Calculated properties

Formula	System	Theory	Remark	Hill average of the bulk modulus, K$_{H}$ [GPa]	Hill shear modulus, G$_{H}$ [GPa]
polar orthorhombic (Pca21) Hf0.5Zr0.5O2 with Mg on 6.25% of the cation sites and Ta on 12.5% of the cation sites	stress-free, one quasi-random Hf13Zr13Ta4Mg2O64 cell	r2SCAN+rVV10	not checked against measurements	204	109
aluminum and molybdenum co-doped Hf$_{0.5}$Zr$_{0.5}$O$_{2}$, monoclinic P21/c polymorph, 12.5% and 6.25% of cation sites respectively	stress-free, one quasi-random Hf13Zr13Al4Mo2O64 cell	r2SCAN+rVV10	not checked against measurements	202	79
monoclinic (P21/c) Hf$_{0.5}$Zr$_{0.5}$O$_{2}$ with Gd on 6.25% and Si on 3.12% of cation sites and compensating vacancies on 1.56% of O sites	stress-free, one quasi-random Zr15Hf14Gd2SiO63 cell	r2SCAN+rVV10	not checked against measurements	175	75
polar Pca2₁ Hf$_{0.5}$Zr$_{0.5}$O$_{2}$ with cation-site fractions of 6.25% Si and 6.25% Ce	stress-free, one quasi-random Hf14Zr14Si2Ce2O64 cell	r2SCAN+rVV10	not checked against measurements	183	85
polar orthorhombic ZrO$_{2}$ (space group Pca2_1) with 3.12% of the cations replaced by Al and 1.56% of the anions replaced by Cl	stress-free, one quasi-random Zr31AlO63Cl cell	r2SCAN+rVV10	not checked against measurements	198	103
polar orthorhombic (Pca21) Hf0.75Zr0.25O2 with Mg on 6.25% of the cation sites and compensating vacancies on 3.12% of the O sites	stress-free, one quasi-random Hf23Zr7Mg2O62 cell	LDA	not checked against measurements	222	101